DFT results

Task: estimate the r2SCAN meta-GGA result for Dion–Jacobson layered perovskite CsLaNb₂O₇ (-1% uniaxial strain along [100]).
Answer: electron effective mass 0.55 m_e

Q: What does DFT (PBE) give for InO₄ScZn [#160]?
A: The electron effective mass is 0.26 m_e.

Q: What does DFT (PBEsol) give for B₃Ga₂N₃P₂ [#8] (at 10 GPa)?
A: The electron effective mass is 0.40 m_e.

Task: estimate the DFT (PBEsol) result for Cl₅Pb₂Rb [#140] (at 3 GPa).
Answer: electron effective mass 0.49 m_e

Task: estimate the r2SCAN+rVV10 result for Al₂GaInN₈Sc₄ [#10] (+1% uniaxial strain along [010]).
Answer: electron effective mass 0.33 m_e

Q: What does DFT (PBEsol) give for Ge₄SeSn₄Te₇ [#8] (remark: doubtful: the gap is so narrow that the bands may be inverted)?
A: The electron effective mass is 0.25 m_e.

Q: What does PBEsol+U give for Ba₂O₆TiZr [#99] (-2.4% biaxial strain in the (001) plane) (remark: doubtful)?
A: The electron effective mass is 0.78 m_e.

Q: What does GFN1-xTB (tight binding) give for HfSi4C5 [I-4m2]?
A: The electron effective mass is 0.92 m_e.

Q: What does vdW-DF-C09 give for MgZn3O4 [P3m1]?
A: The electron effective mass is 0.20 m_e.

Task: estimate the DFT (PBEsol) result for BrI₂Tl₃ [#187] (remark: doubtful).
Answer: electron effective mass 0.22 m_e

Task: estimate the DFT (PBEsol) result for rutile-type calcium bromide [#136] (+2% uniaxial strain along [110]).
Answer: electron effective mass 0.73 m_e

Task: estimate the rSCAN result for a 2D sheet of copper(I) bromide (on the lattice of CuI).
Answer: electron effective mass 0.42 m_e

Task: estimate the DFT (PBE) result for O₆Pb₂SnTi [#123] (remark: doubtful).
Answer: electron effective mass 0.75 m_e

Q: What does r2SCAN meta-GGA give for Ba3ZrTi2O9 [P4/mmm] (+4.5% shear strain between [100] and [001])?
A: The electron effective mass is 0.71 m_e.

Task: estimate the PBE+U result for β-zinc pyrovanadate (+2% biaxial strain in the (010) plane).
Answer: electron effective mass 1.33 m_e

Task: estimate the DFT (PBEsol) result for GeSi₇ [#160] (+1.6% biaxial strain in the (0001) plane).
Answer: electron effective mass 0.27 m_e